Simulation summary

| Crystal | System | Theory | Remark | Largest Hirshfeld spin of one atom, on Si (charge state 0) [μB] |
|---|---|---|---|---|
| Si3N4/Si(001) interface with a nearby nitrogen vacancy | Si side of interface 2, 0.5 Å in, site bound to 3 Si | HSE06 | one site in one model; the carrier is trapped on other atoms nearby; its rebonding leaves an atom further out short of a bond | 0.46 |